DFT results

crystal, system, theory, remark, electron barrier shift (positive for an increase in effective work function) [eV]
O_i in a supercell of m-HfO2(010) between TiN(001) electrode slabs with an added 7.5 O per nm², "2.4 Å inside the electrode from interface 1, 9.4×10¹³ per cm²", DFT (PBEsol), one site in one model; the defect moves or rebonds away from this site; includes a wider rearrangement of the stack; only its sign was checked against measurements, 0.02
Al on Si's site in a stack of amorphous SiO2 between TiN(001) electrodes with 1.7 more O per nm², "2.1 Å from the electrode's outer plane at interface 1, at a site bonded to 1 N + 3 O, 8.6×10¹³ per cm²", DFT (PBEsol), one site in one model; only its sign was checked against measurements, 0.28
H on O's site in a stack of amorphous Al2O3 between Mo(110) electrodes, "0.9 Å from the electrode's outer plane at interface 1, at a site bonded to 1 Al + 3 Mo, 8.9×10¹³ per cm²", LAK, one site in one model; the defect moves or rebonds away from this site; includes a wider rearrangement of the stack; another form of the defect shifts it differently; only its sign was checked against measurements, -0.11
O on N's site in a stack of monoclinic ZrO2(010) between TiN(001) electrodes with 5.5 more O per nm², "in the electrode's outer plane at interface 1, at a site bonded to 5 Ti, 9.2×10¹³ per cm²", DFT (PBEsol), one site in one model; only its sign was checked against measurements, -0.01